Crystal, Space group, Functional, Energy of formation [eV per atom]
Ru4NiRh3P4, P-43m, BEEF-vdW, -0.5